DFT results

When Y3Sc2GaN6 (space group C2/m) is calculated with PBEsol (remark: without LO-TO splitting), the highest phonon wavenumber at q = 0 (without LO–TO splitting) is 604 1/cm.
We ran PET-OMat-S (machine-learned potential) on Y6Co4NiPd (space group I4/mmm) (+2.4% uniaxial strain along [100], other dimensions held) (remark: without LO-TO splitting) and found that its highest phonon wavenumber at q = 0 (without LO–TO splitting) is 190 1/cm.